Simulation summary

compound & symmetry & case & functional & remark & result \\
\hline
Mo4W3Ta & Pmmm & -0.75% biaxial strain in the (100) plane & r2SCAN meta-GGA & - & calculated E_gap 0.00 eV \\
Ga5InP3Sb3 & P3m1 & -3% biaxial strain in the (11-20) plane & r2SCAN meta-GGA & without LO-TO splitting & highest-frequency Γ mode without LO–TO splitting 378 1/cm \\
Ni3Nb & Pm-3n & - & HISS & - & density of states N(E) averaged over approximately EF ± 0.2 eV 0.441 states/eV per atom \\
CuPS & Pnma & - & GGA-PBEsol & without LO-TO splitting & highest-frequency Γ mode without LO–TO splitting 471 1/cm \\
Ba2Sr2ZnCd & Amm2 & - & r2SCAN meta-GGA & - & formation energy from the elements -0.19 eV per atom \\
Ga2In3AlAs2P4 & C2 & - & GGA-PBEsol & - & formation energy from the elements -0.29 eV per atom \\
AlRuY & P-6m2 & on the lattice of YRuGa & r2SCAN meta-GGA & - & density of states N(E) averaged over approximately EF ± 0.2 eV 0.592 states/eV per atom; Fermi velocity averaged over the Fermi surface 5.099 10⁵ m/s; intraband plasma frequency ωp (isotropic average) 4.981 eV; ab-plane unscreened plasma frequency 5.699 eV; Drude ħω_p (c-axis component) 3.077 eV; ρ0λ averaged over transport directions 11.46 10⁻¹⁶ Ω m² \\
CuAu-I-type PdMn & - & +2% uniaxial strain along [001] & r²SCAN+SOC & - & net spin moment 0.00 μB/atom \\